Calculated properties

[DD-r²SCAN] gallium antimonide, point defect Sb_{Ga}, N↑ − N↓ equivalent to 0 μB at q = +2 and 1 μB at q = +1 (remark: from an extrapolated curve; such barriers missed their lab check, and real ones can be far lower): classical e⁻ capture barrier (CCD curve crossing, q_initial = +2) = 0.44 eV
[r²SCAN+rVV10] ZnSnO3 glass, reaction Sn-O + H2O → Sn-OH + H-O of one molecule with one Sn-O bond, at one 2.15 Å bond chosen for a low-energy saddle point, where the Sn under attack has 6 O neighbours and the leaving O has 2 Sn and 1 Zn, its other bonds lying at 102° and 103° to this one (remark: this method missed its lab check on reaction energies; a learned potential made the glass; other bonds change too; the search is unsure in glasses with a metal; the attacked bond doesn't fully break): net reaction energy E_rxn (reference: molecule in vacuum and empty glass matrix, negative values favorable) = -0.15 eV
[r²SCAN+rVV10] clean surface of amorphous Al2O3, ligand transfer O* + MoF6 → O-MoF5* + F*, which hands F to a top Al atom (originally bonded to 3 O), surface area of 1.11 nm² per cell (remark: not checked against measurements; a higher saddle may lie on the way; one patch of a glass that a learned potential made): apparent activation barrier relative to the separated reactants = -2.47 eV, reverse activation energy = 0.10 eV
[PBEsol ΔSCF on r²SCAN+rVV10 geometries] clean Mo(110) surface, C atom (bonded to 3 H and C; one of 2 alike) of intact adsorbed Hf(MeCp)2Me(OMe), surface coverage 0.65 nm⁻² (remark: its lab check passed, but had no case like this; partly dissociated, with a bond stretched by over 18%; at best metastable, as a reacted form is lower): C 1s core-level binding energy relative to E_F (calibrated against one experimental peak) = 285.01 eV
[rev-vdW-DF2] OH-terminated amorphous InGaZnO4 (6.9 OH nm⁻²), band of the Si-O stretch of O bonded to Ga and Si (mixed with the scissor of SiH2 bonded to two O; one mode per cell) at the reacting site after the step O-SiH3* + H2O → O-SiH2(OH)* + H2 (earlier: SiH3(NiPr2) binds at O-H and loses NiPr2 as HNiPr2), in-plane cell area of 1.2 nm² (remark: one small patch, and a learned potential made the glass; the product may have lower forms): average length of the stretching bonds = 1.637 angstrom
[PBEsol (partly with r²SCAN force constants) + T-matrix] C [Fd-3m], interstitial Cl, charge +1 (remark: not checked against measurements; from a small supercell, whose images affect the defect strongly): lowest-lying phonon scattering resonance frequency, phase-shift derived, sharp or broad = 5.8 THz
[ωB97M-V/SMD//B3LYP-D4 with no outer waters] aqueous species Pb(C4H5O6)(H2O)4⁺, roughly square pyramidal, singlet, ligand bound by 1 carboxyl O, protonated at alcohol O ×2 and carboxyl O; ligand, in any protonation state: L-tartrate: Pb–ligand Wiberg bond order (carboxyl O donor) = 0.28, WBI_min(Pb–OH2) = 0.18, maximum Pb–OH₂ Wiberg bond index = 0.24
[r²SCAN+rVV10] tetragonal SrTiO3(001) with SrO termination, initially bare, after uptake of 14.9 HF/nm², surface area of 1.21 nm² per cell (remark: a rebuilt layer, which a real surface needn't reach; from a provisional projection): mean ICOHP in the starting surface of the strontium–oxygen back bonds that remain intact, surface Sr subsequently bonded to 5 added F = -0.59 eV, mean ICOHP of the intact Sr–O back bonds after modification, for surface Sr bonded to 5 added F = -0.47 eV
[rev-vdW-DF2 on r²SCAN+rVV10 geometries] Zr2Al2O7 glass, one Ar atom (remark: not checked against measurements; a learned potential made the glass): incorporation energy at the lowest-energy site (relative to the isolated gas species, negative if bound, median of 5 supercells) = 1.44 eV
[rev-vdW-DF2] SiH2I on Si-terminated TaSi2(10-12) with 7.9 preadsorbed CH3 per nm², in-plane cell area 1.53 nm² (remark: the surface itself rearranges; the layer rearranges into a higher form than its reference, and a lower one may exist; an adsorbed state may be short-lived; the layer has a lower arrangement that the search missed): net Bader charge of the adsorbate = -0.76 e, Δφ on adsorption = 0.14 eV, highest harmonic wavenumber of the adsorbate = 1607 1/cm
[r²SCAN+rVV10] alpha-germanium selenide, point defect Cr_{i} (remark: a lower state may be missing): number of unpaired electrons in the +3 charge state = 3, number of unpaired electrons in the -1 charge state = 3, Cr local moment for q = +3 (PAW sphere) = 2.88 μ_B
[RPBE//rev-vdW-DF2] chd adsorbed on Ir(100), chd: 1,3-cyclohexadiene (remark: the same calculation in rev-vdW-DF2 missed its lab check): adsorption energy E_ads (negative = bound) = -1.36 eV, formation energy w.r.t. CH4(g) + H2(g) = 5.90 eV
[DFT-HSE06] silicon, Cl_{i}-Ge_{Si} complex, N↑ − N↓ equivalent to 0 μB at q = +1 and 1 μB at q = 0 (remark: the pair isn't bound at some charges; depends on the cell's size; such values missed their lab check): emission bandwidth at 0 K for hole capture by a center of charge 0 = 0.15 eV
[ωB97M-V/SMD//B3LYP-D4 with 12 explicit outer waters] reaction [Ru(C3H4N2)(H2O)5]²⁺ + C3H4N2 ⇌ [Ru(C3H4N2)2(H2O)4]²⁺ + H2O in aqueous solution, ligand, in any protonation state: pyrazole (remark: this method missed its lab check; the method's mean absolute error on like measurements is 2.5 log units): log10 K_assoc at T = 25 °C = 8.0, ΔG° of reaction at 25 °C = -45.7 kJ/mol
[harmonic transition-state theory on r²SCAN+rVV10//rev-vdW-DF2] the reaction Si3H8* → SiH3SiH2* + SiH3* on Si-terminated tetragonal WSi2(112) precovered with 4.0 N(CH3)2 per nm², 1.24 nm² cell (remark: the same calculation in rev-vdW-DF2 missed its lab check on clean surfaces' barriers): lg(k_fwd/s⁻¹) at 200 °C = -6.9, lg(k_fwd/s⁻¹) at 300 °C = -3.8, lg(k_fwd/s⁻¹) at 400 °C = -1.7, log10 k_b (s⁻¹ per site, unit coverages) at 300 °C = -8.4, log10 of the reactive sticking coefficient at 300 °C, neglecting site blocking by the layer = -16.9
[DFT-HSE06] rutile tin dioxide [#136], point defect Au_{Sn}, charge -1, spin 1, about D2h symmetry, nucleus: O with 2 Sn at 2.02 Å and 1 Au at 2.16 Å, 2.16 Å from the atom with the most spin, mean of 4 alike (remark: the ground state is unsure): isotropic ¹⁷O HFCC = -48.3 MHz, uniaxial hyperfine constant b of the oxygen-17 nucleus (A∥ = a + 2b) = -12.9 MHz, C_Q(¹⁷O) = 7.59 MHz, EFG asymmetry parameter η = 0.17, ∫(ρ↑ − ρ↓) dV over the atom's Voronoi cell = 0.153 electrons, integrated s spin density inside the atomic PAW sphere = 0.012 electrons
[LAK on r²SCAN geometries] amorphous 1:3:6 indium-gallium-zinc oxide, O atom (bonded to 1 In, 1 Ga and 1 Zn at 1.85 to 2.05 Å), defect-free, melt-quenched sample 6 (remark: such values missed their lab check; a learned potential made the glass): ¹⁷O quadrupole coupling C_Q (eQV_zz/h) = 4.93 MHz
[r²SCAN+rVV10] β-Si3N4(0001) with 6.0 NH2/nm² and 6.0 NH/nm², gain peak (mostly the antisymmetric C-H stretch of CH3 bonded to O) in the infrared difference spectrum (after less before, reacting groups only, field normal to the surface, 20 cm-1 line width) of the step N-H* + SiPh(OMe)3 → N-SiPh(OMe)2* + MeOH, in-plane cell area of 1.5 nm² (remark: such values missed their lab check in r2SCAN+rVV10; the product may have lower forms): harmonic vibrational frequency = 3081 1/cm
[DFT-r2SCAN] amorphous 2:3:1 indium-gallium-zinc oxide, O atom (bonded to 3 Ga; 2.61 Å from the defect) at an O vacancy with one H 2.0 Å away (charge -1; as H on metal; the missing O was bonded to 1 In and 2 Ga; the metals nearest to the vacant site are In at 1.5 Å, Ga at 2.0 Å, Ga at 2.6 Å, Zn at 3.3 Å and Ga at 3.4 Å) (remark: such values missed their lab check; a learned potential made the glass; it may ionize in a larger cell; metals trap two of the electrons, and in HSE06 such forms are almost never as stable as charge +1): ¹⁷O quadrupole coupling C_Q (eQV_zz/h) = 4.74 MHz, EFG asymmetry parameter η = 0.50
[DD-r²SCAN] β-gallium oxide, Si_{Ga}-Li_{Ga} complex, energetically preferred configuration in each charge state (remark: not checked against measurements): relaxation volume ΔV_rel of the -1 charge state, Fermi energy at the valence band edge = -1.6 Å³, charge-state -1 relaxation volume, Fermi level pinned to the conduction band edge = -8.7 Å³, dE_f/dε_∥ ((001) biaxial strain, tension positive, charge state -1, E_F = E_VBM) = 3 meV/%, first derivative of the defect formation energy with respect to tensile strain, [100] uniaxial stress, q = -1, Fermi level pinned at the top of the valence band = -6 meV/%
[LC-ωPBE-D3(BJ)/SMD//B3LYP-D4] the aqueous cleavage of the Si-O bond of Si(C2H5)(CH3)2-OSiH3 (a cluster model of a silylated oxide or low-k film) by HF2⁻, 3 further explicit waters, etchant at 1 mol/L, associative path (remark: this method missed its lab check): largest free energy barrier at 25 °C measured from the reactants or any preceding minimum = 95.6 kJ/mol, log10 k (Eyring, per bond, k in s⁻¹, 25 °C, 1 M etchant) = -3.9
[DFT-HSE06] interstitial O atom in the vicinity of the a-HfO2/a-InGaZn4O7 interface, a-HfO2 at 1.6 Å from interface 2, charge state +2: 1 O, charge state -2: 1 Hf + 1 In + 2 Zn (remark: one site in one model; its depth differs with its charge): net spin polarization N↑ − N↓ in charge state +2 = 2 μ_B, d(O–O), shortest bond of the O atom, q = +2 = 1.195 angstrom, intrinsic atomic orbital charge, O atom, q = +2 = 0.11 e, max. Hirshfeld spin per atom (O, q = +2) = 0.99 μ_B
[DFT-r2SCAN] zircon-type ZrSiO4, H_{i}-V_{O} complex, charge +1, Cs symmetry, local vibrational mode: the highest of 2, mainly a stretch of Si-H (remark: the H fills the vacancy; rough, as the stretch pulls hard on its neighbours): harmonic frequency = 2035 1/cm, ω_harm (defect H → D) = 1456 1/cm
[r²SCAN ΔSCF] gallium arsenide, H_{i}-Mg_{Ga} complex, charge 0, atom: As with 1 H at 1.52 Å and 3 Ga at 2.46 to 2.49 Å, 1.5 Å from the defect (remark: such values missed their lab check; one k-point can split like atoms by about 0.3 eV): ΔBE(As 3d) vs. defect-free bulk = 0.70 eV, initial-state contribution to the As 3d core-level shift relative to the perfect crystal = 0.52 eV, ΔE_B(As 3d) due to final-state effects (vs. the pristine host) = 0.18 eV
[CCSD(T)//ωB97X-D3(BJ)] gas-phase dissociative electron attachment e⁻ + ZnCl2(NCMe) → ZnCl(NCMe) + Cl⁻, NCMe: acetonitrile (remark: not checked against measurements): thermochemical threshold E_th(0 K) = 1.16 eV
[DFT-r2SCAN] amorphous 5:1:3 indium-gallium-zinc oxide, In atom (bonded to 5 O and 1 H; to 5 O without the defect; 2.07 Å from the defect) at an O vacancy holding one H (charge -1; as H on metal; the missing O was bonded to 3 In and 1 Zn; nearest metals In at 1.6 Å, In at 2.0 Å, Zn at 2.1 Å, In at 2.7 Å and In at 3.4 Å) (remark: not checked against measurements; a learned potential made the glass; it may ionize in a larger cell; metals trap two of the electrons, and in HSE06 such forms are almost never as stable as charge +1; without the cell's charged background, about 0.2 eV higher per unit of positive charge; with the core hole its sign may differ): In 1s binding energy shift without final-state effects, relative to the In average in the defect-free film = -0.46 eV, initial-state In 1s core-level binding energy shift relative to the same atom in the defect-free structure = -0.27 eV
[r²SCAN on HSE06 geometries] HZO [#7], V_{O}-La_{Hf} complex, polar orthorhombic phase, Hf and Zr in alternate (001) planes, charge +2, spin 1/2, on the O site with 2 Hf and 1 Zr at a mean 2.11 Å, about C1 symmetry, nucleus: O with 2 Hf at 2.14 to 2.20 Å, 1 Zr at 2.28 Å and 1 O at 2.33 Å, with the most spin (remark: the defect's images may have set the spin's place; in a test radical the isotropic part was over 25% off the all-electron value): isotropic ¹⁷O HFCC = -82.0 MHz, uniaxial hyperfine constant b of the oxygen-17 nucleus (A∥ = a + 2b) = -89.7 MHz
[HSE06 on r²SCAN geometries] amorphous In-Zn mixed oxide with a molar In-to-Zn ratio of 1:1, O atom (bonded to 4 In; 3.00 Å from the defect) at interstitial H (charge +1; as a hydroxyl; nearest metals In at 2.6 Å, Zn at 2.6 Å, In at 2.6 Å, In at 2.7 Å and In at 3.2 Å) (remark: such values missed their lab check; a learned potential made the glass): ¹⁷O quadrupole coupling C_Q (eQV_zz/h) = 1.61 MHz
[DFT-HSE06] a Si dangling bond (backed by two Si and one O) with Sb in place of the Si near the interface of HfO2 on Si(001), 0.6 Å into the Si from interface 2, the lower (001) face of Si against HfO2 (remark: one site in one model; a metastable level; this method missed its lab check): trap energy E_T − E_V for the -1/-2 transition, referenced to the Si valence band = 1.10 eV
[RPBE] tantalum trialuminide [#139], D022 structure, shear on the (110) plane in the [1-10] direction, remaining stresses relaxed to zero (remark: the same calculation in r2SCAN missed its lab check; in r2SCAN an instability sets in before the peak): τ_ideal (true shear stress, first peak) = 9.62 GPa
[r²SCAN+rVV10] Mo(CO)6 adsorption on OH- and H-covered Ge(100)-2×1, one OH and one H per dimer, all OH on the same side of the row, intact molecule, surface coverage 0.78 nm^-2: energy cost of deforming the surface to its adsorbed geometry = 0.12 eV, E_def(adsorbate) = 0.03 eV, interaction energy between the distorted adsorbate and distorted surface = -0.75 eV, nonlocal dispersion contribution to the adsorption energy = -0.43 eV
[HSE06 on r²SCAN geometries] amorphous Ga-Zn mixed oxide with a molar Ga-to-Zn ratio of 5:1, Ga atom (bonded to 4 O; 3.76 Å from the defect) at an O vacancy holding one H (charge -1; as H on metal; the missing O was bonded to 3 Ga; nearest metals Ga at 1.8 Å, Ga at 1.8 Å, Ga at 1.9 Å, Zn at 3.6 Å and Ga at 3.6 Å) (remark: such values missed their lab check; a learned potential made the glass; metals trap two of the electrons): quadrupole interaction constant C_Q of the ⁷¹Ga nucleus = 20.1 MHz